Calculated properties

CaAuIn3 [I4mm] by HSE06 -> density of states within about 0.2 eV of the Fermi level 0.259 states/eV per atom
MnP-type molybdenum monoarsenide, +2.25% shear strain between [001] and [010] by HSE06 -> density of states within about 0.2 eV of the Fermi level 0.354 states/eV per atom, energy relative to the unstrained cell 2.130 meV/atom, shear stress 1.798 GPa
CrNi5 [Cmmm] by LDA -> density of states within about 0.2 eV of the Fermi level 1.413 states/eV per atom, spin polarisation near the Fermi level 12.81 %, largest spin moment on one atom 0.642 μB
BaAg2Ga3 [P6/mmm] by r²SCAN -> density of states within about 0.2 eV of the Fermi level 0.322 states/eV per atom
gadolinium dicarbide [C2/c] by r²SCAN -> density of states within about 0.2 eV of the Fermi level 0.280 states/eV per atom, spin polarisation near the Fermi level -9.30 %, shear modulus (Hill average) 45.16 GPa, Young's modulus (Hill average) 117.5 GPa, largest spin moment on one atom 6.951 μB, Poisson's ratio (Hill average) 0.300
Co3Cu2In [C2/m] by TM -> density of states within about 0.2 eV of the Fermi level 0.749 states/eV per atom, spin polarisation near the Fermi level -63.71 %, largest spin moment on one atom 1.569 μB
Ti3Ni2Cu [P-3m1] by LDA -> density of states within about 0.2 eV of the Fermi level 1.299 states/eV per atom
SnPt2STe4Se [Cm] by rVV10 -> density of states within about 0.2 eV of the Fermi level 0.310 states/eV per atom
Hf2CAs [P63/mmc], -1% biaxial strain in the (0001) plane by r²SCAN -> density of states within about 0.2 eV of the Fermi level 0.450 states/eV per atom, energy relative to the unstrained cell 3.282 meV/atom, mean in-plane stress, positive in tension -3.282 GPa
InGa2Se4 [P-42m], +1.2% biaxial strain in the (100) plane by LDA -> density of states within about 0.2 eV of the Fermi level 0.319 states/eV per atom
SrIn4Ge3 [P4/mmm] by revTPSS -> density of states within about 0.2 eV of the Fermi level 0.419 states/eV per atom
Sr2Au3Ag4 [Fmmm], +1.5% uniaxial strain along [001] by HISS -> density of states within about 0.2 eV of the Fermi level 0.294 states/eV per atom, energy relative to the unstrained cell 1.168 meV/atom, uniaxial stress, positive in tension 1.079 GPa
Hf2PdZn [Fm-3m] by r²SCAN -> density of states within about 0.2 eV of the Fermi level 1.204 states/eV per atom, mean Fermi velocity 3.048 10⁵ m/s
Zr2CrWN4 [C2/m], on the lattice of Zr2TiWN4 by LDA -> density of states within about 0.2 eV of the Fermi level 0.438 states/eV per atom, spin polarisation near the Fermi level 26.66 %, largest spin moment on one atom 2.333 μB
Y3PdZn2Al3 [P-62m] by GGA-PBEsol -> density of states within about 0.2 eV of the Fermi level 0.684 states/eV per atom
VRh8 [I4/mmm], at 6 GPa by HSE06 (remark: doubtful: the average over energy may be far from the value at the Fermi level itself, and can even change the other way) -> density of states within about 0.2 eV of the Fermi level 0.664 states/eV per atom
EuIr2Sb2 [I4/mmm] by PBEsol+SOC -> density of states within about 0.2 eV of the Fermi level 0.796 states/eV per atom, largest spin moment on one atom 6.549 μB, largest orbital moment on one atom, in size 0.247 μB
FeRuPt4Ni4 [P4mm] by r²SCAN+rVV10 -> density of states within about 0.2 eV of the Fermi level 0.945 states/eV per atom, spin polarisation near the Fermi level -38.88 %, largest spin moment on one atom 3.176 μB
Lu2CuN3 [Immm] by PBEsol+U -> density of states within about 0.2 eV of the Fermi level 0.449 states/eV per atom
PdCuGa2 [P4/mmm] by WC -> density of states within about 0.2 eV of the Fermi level 0.302 states/eV per atom, mean Fermi velocity 8.376 10⁵ m/s
La2Pd4Al3Si [P-4m2], +0.8% biaxial strain in the (100) plane by HSE06 (remark: doubtful) -> density of states within about 0.2 eV of the Fermi level 0.488 states/eV per atom
Cd2InVAs4 [I-4], +1.5% biaxial strain in the (001) plane, other dimensions held by TM -> density of states within about 0.2 eV of the Fermi level 0.129 states/eV per atom
W3Si2 [P4/mbm], -2% biaxial strain in the (001) plane by r²SCAN -> density of states within about 0.2 eV of the Fermi level 0.468 states/eV per atom, mean in-plane stress, positive in tension -7.218 GPa
Ti2NbAl5 [I4/mmm] by HSE06 -> density of states within about 0.2 eV of the Fermi level 0.391 states/eV per atom